Q: What does DFT (PBEsol) give for rock-salt CoH?
A: The V/N is 6.1 Å^3/atom.

Task: estimate the DFT (PBE) result for Mo2SbS2 (P21/m) (-2% uniaxial strain along [001]).
Answer: largest Mo–ligand distance in the first coordination shell 2.881 Å and average transverse strain 0.506 %

Task: estimate the DFT (PBE) result for L10 AuPd.
Answer: arithmetic mean of the Voigt and Reuss shear moduli 39.93 GPa, Young's modulus (Voigt–Reuss–Hill average) 110.3 GPa, second-order elastic constant C11 204.5 GPa, second-order elastic constant C12 114.3 GPa, second-order elastic constant C13 143.1 GPa and second-order elastic constant C33 184.3 GPa

Task: estimate the DFT (PBEsol) result for tetragonal Sr2ZrTiO6 (P4/mmm) (P4/mmm order with 67% unlike pairs).
Answer: energy difference ΔE with respect to the Fm-3m ordered configuration 15.28 meV per atom